Q: What does HSE06 give for interstitial H near the interface between nitrided SiO2 and the polar faces of 4H-SiC (depth 1.2 Å in a-SiO2 from interface 2, C-face 4H-SiC(000-1)/nitrided SiO2, binds to 1 N in charge state +1 and to 1 C in charge state -1) (remark: one site in one model)?
A: The total spin moment in charge state +1 is 0.00 Bohr magnetons, the nearest-neighbor distance of the H atom, to N, charge state +1 is 1.029 Å and the partial charge of the hydrogen atom from intrinsic atomic orbitals, charge state +1 is 0.34 e.